the aqueous conversion of [MoO2(C2H5O2)(OH)(H2O)] (distorted octahedral, singlet, ligand bound by 1 alcohol O and 1 alcohol OH, protonated at coordinated alcohol O) to [MoO2(C2H5O2)(OH)] (trigonal bipyramidal, singlet, ligand bound by 1 alcohol O and 1 alcohol OH, protonated at coordinated alcohol O) (balanced by liquid water; ligand, in any protonation state: ethylene glycol) was studied in r²SCAN-D4/SMD//B3LYP-D4 with no outer waters (remark: not checked against measurements), where its standard-state Gibbs free energy change (25 °C) equals 2.6 kJ mol⁻¹.
Within PBE0-D3(BJ)/SMD//B3LYP-D4 with no outer waters, the aqueous conversion of [Ga(C2H8N2)(OH)(H2O)3]²⁺ (octahedral, singlet, ligand bound by 2 amine N) to [Ga(C2H9N2)(OH)2(H2O)2]²⁺ (trigonal bipyramidal, singlet, ligand bound by 1 amine N, protonated at amine N) (balanced by liquid water; ligand, in any protonation state: ethylenediamine) (remark: not checked against measurements) is found to have a standard-state Gibbs free energy change (25 °C) of 7.2 kJ mol⁻¹.
Within r²SCAN-D4/SMD//B3LYP-D4 with no outer waters, the aqueous conversion of [Ni(CHO2)(H2O)5]⁺ (octahedral, triplet, ligand bound by 1 carboxyl O) to [Ni(CHO2)(H2O)4]⁺ (octahedral, triplet, ligand bound by 2 carboxyl O) (balanced by liquid water; ligand, in any protonation state: formate) (remark: not checked against measurements) is found to have a standard-state Gibbs free energy change (25 °C) of 14.4 kJ mol⁻¹.
Within PBE0-D3(BJ)/SMD//B3LYP-D4 with no outer waters, the aqueous conversion of [In(NH3)(OH)(H2O)4]²⁺ (octahedral, singlet) to [In(NH3)(OH)(H2O)5]²⁺ (pentagonal bipyramidal, singlet) (any H2O consumed or released counted as liquid water) (remark: not checked against measurements) is found to have a standard-state Gibbs free energy change (25 °C) of 16.7 kJ mol⁻¹.
Within r²SCAN-D4/SMD//B3LYP-D4 with no outer waters, the aqueous conversion of [Cu(C6H4O2)2]²⁻ (square planar, doublet, ligand bound by 4 phenolic O) to [Cu(C6H4O2)(C6H5O2)(OH)]²⁻ (square planar, doublet, ligand bound by 3 phenolic O, protonated at phenolic O) (balanced by liquid water; ligand, in any protonation state: catecholate) (remark: not checked against measurements) is found to have a standard-state Gibbs free energy change (25 °C) of 31.3 kJ mol⁻¹.
Within r²SCAN-D4/SMD//B3LYP-D4 with no outer waters, the aqueous conversion of [W(OH)5(H2O)]⁻ (distorted octahedral, triplet) to [W(OH)5]⁻ (trigonal bipyramidal, triplet) (any H2O consumed or released counted as liquid water) (remark: not checked against measurements) is found to have a standard-state Gibbs free energy change (25 °C) of -5.8 kJ mol⁻¹.
the aqueous conversion of [La(HPO4)(H2O)8]⁺ (capped square antiprismatic, singlet, ligand bound by 1 phosphoryl O, protonated at phosphoryl O) to [La(HPO4)(H2O)7]⁺ (tricapped trigonal prismatic, singlet, ligand bound by 2 phosphoryl O, protonated at phosphoryl O) (balanced by liquid water; ligand, in any protonation state: phosphate) was studied in LC-ωPBE-D3(BJ)/SMD//B3LYP-D4 with no outer waters (remark: not checked against measurements), where its standard-state Gibbs free energy change (25 °C) equals -6.6 kJ mol⁻¹.
Within r²SCAN-D4/SMD//B3LYP-D4 with no outer waters, the aqueous conversion of [Fe(H2O)6]²⁺ (octahedral, quintet) to [Fe(H2O)5]²⁺ (trigonal bipyramidal, quintet) (any H2O consumed or released counted as liquid water) (remark: not checked against measurements) is found to have a standard-state Gibbs free energy change (25 °C) of 21.0 kJ mol⁻¹.
the aqueous conversion of [Hf(SO4)2(H2O)4] (dodecahedral, singlet, ligand bound by 4 sulfuryl O) to [Hf(SO4)2(H2O)5] (square antiprismatic, singlet, ligand bound by 3 sulfuryl O) (balanced by liquid water; ligand, in any protonation state: sulfate) was studied in r²SCAN-D4/SMD//B3LYP-D4 with no outer waters (remark: not checked against measurements), where its standard-state Gibbs free energy change (25 °C) equals 11.3 kJ mol⁻¹.
the aqueous conversion of [Ru(C7H3NO4)(H2O)3]⁺ (distorted octahedral, doublet, ligand bound by 2 carboxyl O and 1 ring N) to [Ru(C7H4NO4)(OH)(H2O)3]⁺ (octahedral, doublet, ligand bound by 1 carboxyl O and 1 ring N, protonated at carboxyl O) (balanced by liquid water; ligand, in any protonation state: dipicolinate) was studied in PBE0-D3(BJ)/SMD//B3LYP-D4 with no outer waters (remark: not checked against measurements), where its standard-state Gibbs free energy change (25 °C) equals 33.4 kJ mol⁻¹.
Within PBE0-D3(BJ)/SMD//B3LYP-D4 with no outer waters, the aqueous conversion of [WO(OH)3(H2O)2] (distorted octahedral, doublet) to [WO(OH)3(H2O)] (trigonal bipyramidal, doublet) (any H2O consumed or released counted as liquid water) (remark: not checked against measurements) is found to have a standard-state Gibbs free energy change (25 °C) of -13.0 kJ mol⁻¹.
Within r²SCAN-D4/SMD//B3LYP-D4 with no outer waters, the aqueous conversion of [CrF4(OH)(H2O)]²⁻ (octahedral, quartet) to [CrF4(OH)]²⁻ (square pyramidal, quartet) (balanced by liquid water) (remark: not checked against measurements) is found to have a standard-state Gibbs free energy change (25 °C) of 24.4 kJ mol⁻¹.